We ran r²SCAN on Sc₆SbSe₅ (C2/m) and found that its elastic constant (C44) is 65.4 GPa, its elastic constant (C55) is 65.6 GPa, its elastic constant (C66) is 46.1 GPa, its elastic constant (C15) is -26.5 GPa, its elastic constant (C25) is 26.4 GPa and its elastic constant (C35) is 0.1 GPa.
When YZrNi₈B₂ (P6/mmm) is calculated with r²SCAN, the width of hyperbolic range is 0.00 eV and the mean interband ε2 from 800 to 2500 nm is 51.
We ran r2SCAN+rVV10 on GaZrBr₅ (C2/c) and found that its electron density of states mass is 2.3 m_e, its effective density of conduction states at 300 K is 8.5e+19 per cm³, its distance to the next conduction band is 0.03 eV, its hole mass is 2.0 m_e, its hole density of states mass is 4.9 m_e and its effective density of valence states at 300 K is 2.7e+20 per cm³.
When ScMn₂Ge₂ (I4/mmm) is calculated with r²SCAN, the interband ε2 (0.5 eV) is 44, the interband ε2 (0.75 eV) is 30, the interband ε2 (1 eV) is 25, the interband ε2 (1.25 eV) is 24, the interband ε2 (1.5 eV) is 23 and the interband ε2 (2 eV) is 17.